Computed values

K2ScTe8Y (P422)
functional: DFT-HSE06
shear modulus (Hill average): 17.50 GPa
Young's modulus (Hill average): 43.85 GPa
energy of mixing from KScTe4 and KYTe4 in the P4/nbm structure: 1.598 meV/atom
Poisson's ratio (Hill average): 0.253
longitudinal speed of sound in a polycrystal: 3.218 km/s
transverse speed of sound in a polycrystal: 1.850 km/s

K5P2Rb (P3m1)
functional: DFT-PBEsol
shear modulus (Hill average): 6.67 GPa
Young's modulus (Hill average): 17.43 GPa
elastic constant C11: 25.30 GPa
elastic constant C12: 14.33 GPa
elastic constant C13: 5.72 GPa

NiPd7Cu2 (Amm2)
functional: EAM (force field)
shear modulus (Hill average): 48.65 GPa
Young's modulus (Hill average): 133.4 GPa
highest zone-centre vibration of the computed cell: 226.3 cm⁻¹
energy of mixing from Pd4Cu and Ni4Cu in the I4/mmm structure: 12.86 meV/atom
Poisson's ratio (Hill average): 0.371
longitudinal speed of sound in a polycrystal: 4.626 km/s

La2SnO5 (Pbam)
functional: DFT-r2SCAN
shear modulus (Hill average): 69.29 GPa
Young's modulus (Hill average): 181.6 GPa
Poisson's ratio (Hill average): 0.311
longitudinal speed of sound in a polycrystal: 5.894 km/s
transverse speed of sound in a polycrystal: 3.089 km/s
elastic Debye temperature: 430.7 K

BrCaEuP (P2/m)
functional: MACE-MPA-0 (machine-learned potential)
shear modulus (Hill average): 23.19 GPa
Young's modulus (Hill average): 58.18 GPa
highest zone-centre vibration of the computed cell: 263.2 cm⁻¹
energy of mixing from Eu2PBr and Ca2PBr in the R-3m structure: 7.616 meV/atom
Poisson's ratio (Hill average): 0.254
longitudinal speed of sound in a polycrystal: 4.022 km/s

Ge3Si2Sn3 (Cm)
functional: SevenNet-l3i5 (machine-learned potential)
shear modulus (Hill average): 21.64 GPa
Young's modulus (Hill average): 57.87 GPa
highest zone-centre vibration of the computed cell: 411.9 cm⁻¹
energy of mixing from Ge3Si5 and Ge3Sn5 in the I-42m structure: 26.81 meV/atom
Poisson's ratio (Hill average): 0.337
Vickers hardness (empirical estimate): 3.268 GPa

CdFeGe2O6 (C2/c)
functional: PET-OMat-S (machine-learned potential)
shear modulus (Hill average): 37.97 GPa
Young's modulus (Hill average): 101.0 GPa
highest zone-centre vibration of the computed cell: 758.7 cm⁻¹
Poisson's ratio (Hill average): 0.330
longitudinal speed of sound in a polycrystal: 5.274 km/s
transverse speed of sound in a polycrystal: 2.659 km/s

InIr4O14Y3 (R-3m)
functional: DFT-PBEsol
shear modulus (Hill average): 90.08 GPa
Young's modulus (Hill average): 236.9 GPa
highest zone-centre vibration of the computed cell: 720.9 cm⁻¹
energy of mixing from Y2Ir2O7 and In2Ir2O7 in the Fd-3m structure: -3.049 meV/atom
Poisson's ratio (Hill average): 0.315
longitudinal speed of sound in a polycrystal: 6.116 km/s

SiGeS2Se2 (P21)
functional: SevenNet-l3i5+D3(BJ) (machine-learned potential)
shear modulus (Hill average): 9.19 GPa
Young's modulus (Hill average): 23.09 GPa
highest zone-centre vibration of the computed cell: 515.1 cm⁻¹
energy of mixing from SiSSe and GeSSe in the P21/c structure: 3.28 meV/atom
Poisson's ratio (Hill average): 0.257

Cd4HgS4Se2Zn (Cm)
functional: MACE-MPA-0 (machine-learned potential)
shear modulus (Hill average): 15.73 GPa
Young's modulus (Hill average): 42.57 GPa
highest zone-centre vibration of the computed cell: 266.8 cm⁻¹
energy of mixing from Cd2HgS2Se and Cd2ZnS2Se in the Cmc21 structure: 3.816 meV/atom
Poisson's ratio (Hill average): 0.353
longitudinal speed of sound in a polycrystal: 3.641 km/s

C2Hf3N3Zr2 (I4mm)
functional: SevenNet-0 (machine-learned potential)
shear modulus (Hill average): 119.2 GPa
Young's modulus (Hill average): 307.2 GPa
elastic constant C11: 393.4 GPa
elastic constant C12: 200.0 GPa
elastic constant C13: 131.1 GPa
elastic constant C33: 474.6 GPa

Ag2RhSr4 (C2/m)
functional: MACE-MPA-0 (machine-learned potential)
shear modulus (Hill average): 11.65 GPa
Young's modulus (Hill average): 30.13 GPa
Poisson's ratio (Hill average): 0.292
longitudinal speed of sound in a polycrystal: 2.931 km/s
transverse speed of sound in a polycrystal: 1.587 km/s
elastic Debye temperature: 162.3 K